DFT results

With ωB97M-V//ωB97X-D3(BJ), we obtain for gaseous Co(SiCl3)(CO)3⁺ (cation of: tricarbonyl(trichlorosilyl)cobalt) a ground-state spin multiplicity of 2.

Calculations on gaseous BCl(NH2)⁻ (anion of: amidochloroboron) with ωB97M-V//ωB97X-D3(BJ) yield a ground-state spin multiplicity of 1.

Calculations on gaseous IrHCl3⁺ (cation of: trichlorohydridoiridium) with ωB97M-V//ωB97X-D3(BJ) yield a ground-state spin multiplicity of 1.

With ωB97M-V//ωB97X-D3(BJ), we obtain for gaseous CH2tBu⁻ (anion of: neopentyl radical) a ground-state spin multiplicity of 1.

Calculations on gaseous FeO(OH)2 (name: dihydroxooxoiron) with ωB97M-V//ωB97X-D3(BJ) yield a ground-state spin multiplicity of 5.

Calculations on gaseous Ru(cod)(CO)⁻ (anion of: carbonyl(1,5-cyclooctadiene)ruthenium) with ωB97M-V//ωB97X-D3(BJ) yield a ground-state spin multiplicity of 2.

Calculations on gaseous WCl5 with ωB97M-V//ωB97X-D3(BJ) yield a ground-state spin multiplicity of 2.

With ωB97M-V//ωB97X-D3(BJ), we obtain for gaseous Pt(O2CH)2⁺ (cation of: bis(formato)platinum) a ground-state spin multiplicity of 2.

Calculations on gaseous SiH(OEt) (name: ethoxohydridosilicon) with ωB97M-V//ωB97X-D3(BJ) yield a ground-state spin multiplicity of 1.

Calculations on gaseous CH2I⁺ (cation of: iodomethyl radical) with ωB97M-V//ωB97X-D3(BJ) yield a ground-state spin multiplicity of 1.

With ωB97M-V//ωB97X-D3(BJ), we obtain for gaseous Ir(iPr-amd) (name: (N,N'-diisopropylacetamidinato)iridium) a ground-state spin multiplicity of 1.

Calculations on gaseous TaCl(OEt)⁻ (anion of: chloro(ethoxo)tantalum) with ωB97M-V//ωB97X-D3(BJ) (remark: a ground state's spin is unsure) yield a ground-state spin multiplicity of 3.

Calculations on gaseous RhH(OAc)2⁺ (cation of: bis(acetato)hydridorhodium) with ωB97M-V//ωB97X-D3(BJ) yield a ground-state spin multiplicity of 2.

Calculations on gaseous V(NEtMe) (name: (ethylmethylamido)vanadium) with ωB97M-V//ωB97X-D3(BJ) yield a ground-state spin multiplicity of 5.

With ωB97M-V//ωB97X-D3(BJ), we obtain for gaseous SbHBr⁻ (anion of: bromohydridoantimony) a ground-state spin multiplicity of 1.

Calculations on gaseous CoCp(C2H4)2⁺ (cation of: (cyclopentadienyl)bis(ethylene)cobalt) with ωB97M-V//ωB97X-D3(BJ) yield a ground-state spin multiplicity of 2.

Calculations on gaseous RhF2Cl⁺ (cation of: chlorodifluororhodium) with ωB97M-V//ωB97X-D3(BJ) yield a ground-state spin multiplicity of 4.

With ωB97M-V//ωB97X-D3(BJ), we obtain for gaseous Si(CH3)3(OCH2) a ground-state spin multiplicity of 2.

Calculations on gaseous RuF2Cl⁺ (cation of: chlorodifluororuthenium) with ωB97M-V//ωB97X-D3(BJ) (remark: a ground state's spin is unsure) yield a ground-state spin multiplicity of 5.

Calculations on gaseous YCl2 with ωB97M-V//ωB97X-D3(BJ) yield a ground-state spin multiplicity of 2.

Calculations on gaseous IrH(SiH3)Cl3 with ωB97M-V//ωB97X-D3(BJ) (remark: a ground state's spin is unsure; a species has a lower, rearranged form) yield a ground-state spin multiplicity of 1.

Calculations on gaseous VCl3I with ωB97M-V//PBE0-D3(BJ) yield a ground-state spin multiplicity of 2.

With ωB97M-V//ωB97X-D3(BJ), we obtain for gaseous RhF2(OH)⁺ (cation of: difluoro(hydroxo)rhodium) (remark: a ground state's spin is unsure) a ground-state spin multiplicity of 2.

Calculations on gaseous CoCp(CNMe)⁻ (anion of: (cyclopentadienyl)(methyl isocyanide)cobalt) with ωB97M-V//ωB97X-D3(BJ) (remark: spin-contaminated) yield a ground-state spin multiplicity of 2.